First-principles data

PBE0-D3(BJ)//ωB97X-D3(BJ) run on Al(CH3)F2 + HF → AlF3 + CH4 (gas-phase protonolysis) (remark: the same calculation in ωB97M-V missed its lab check on activation energies) finished: ΔH‡(298 K) relative to separated reactants on the singlet surface = -28.4 kJ mol⁻¹